DFT results

When Mg4GaSn (space group P4/mmm) is calculated with rMS-RPBEl, the DOS near E_F (about ±0.2 eV) is 0.355 states/eV per atom.
We ran DFT (r2SCAN) on Ta2MoIr (space group P4/mmm) (lattice parameters set to Ta2MoCo values) and found that its DOS near E_F (about ±0.2 eV) is 0.560 states/eV per atom and its mean Fermi velocity ⟨v_F⟩ is 5.209 10⁵ m/s.
When CsZnTlF4 (space group I4mm) (+3% uniaxial strain along [001], other dimensions held) is calculated with HSE06+BSE, the lowest direct exciton binding energy is 1.004 eV, the E_X (lowest bright state) is 4.763 eV and the refractive index at 589 nm including excitonic effects is 1.814.
When Ga5Al2SbAs6 (space group R3m) is calculated with evGW0@r2SCAN, the theoretical minimum direct energy gap is 0.938 eV.
When NiNb (space group P21/m) (lattice parameters set to NiHf values) is calculated with hybrid DFT (HSE06), the DOS near E_F (about ±0.2 eV) is 0.674 states/eV per atom and the mean Fermi velocity ⟨v_F⟩ is 2.518 10⁵ m/s.
When AsO2 (arsenic dioxide) (space group Im-3m) is calculated with HSE06+D3(BJ) (remark: without LO-TO splitting), the highest-frequency Γ mode without LO–TO splitting is 749 cm-1.
We ran rVV10 on HfPtSSe3 (space group P3m1) and found that its atomic volume is 23.6 Å³ per atom.
We ran DFT (r2SCAN) on Ag2HPS4 (space group P1) (remark: doubtful) and found that its CBM effective mass is 0.65 m₀.
We ran DFT-PBEsol on Cu3ZnAl2 (space group P4/mmm) and found that its E_form is -0.17 eV atom⁻¹.
We ran DFT (LDA) on In2BP3 (space group I-4m2) (+3% uniaxial strain along [001], other dimensions held) and found that its theoretical band gap is 0.20 eV.
We ran DFT-PBEsol on Sc3Ir2Sn3 (space group P-62m) and found that its elastic stiffness constant C33 is 179.0 GPa, its elastic stiffness constant C44 is 71.90 GPa, its isotropic Poisson ratio (VRH) is 0.268, its polycrystalline longitudinal sound velocity is 4.619 km s⁻¹, its polycrystalline transverse sound velocity is 2.600 km s⁻¹ and its Debye temperature from elastic constants is 321.0 K.
When Mg2SiGeSe6 (space group R3) is calculated with DFT (LDA), the atomic volume is 21.4 Å³ per atom.
When In4AsPSb2 (space group I-4) (+2% uniaxial strain along [001]) is calculated with DFT (r2SCAN), the lowest q = 0 optical phonon frequency ν_opt (minus sign if imaginary) is 48.69 cm-1.
We ran SCAN on ScAlCO (space group P63mc) and found that its theoretical minimum direct energy gap is 2.694 eV.
When V2MoPd (space group P4/mmm) is calculated with PET-MAD-S 1.6 (machine-learned potential), the polycrystalline shear modulus in the Voigt-Reuss-Hill approximation is 81.63 GPa, the modulus of elasticity (Hill average) is 213.9 GPa, the elastic stiffness constant C11 is 276.0 GPa, the elastic stiffness constant C12 is 143.4 GPa, the elastic stiffness constant C13 is 141.6 GPa and the elastic stiffness constant C33 is 282.6 GPa.
When Sr2HfSe4 (space group Pbam) is calculated with MGGAC, the theoretical minimum direct energy gap is 1.732 eV.